DFT results

Compound, Space group, System, Method, VBM depth below vacuum [eV]
phenacite-type Ge3N4(0001) slab, -, 4.7-Å-thick slab, WC, 6.16
RbGeCl3, P21/m, "(100) surface, 16.4 Å film", HSE06@PBE, 6.46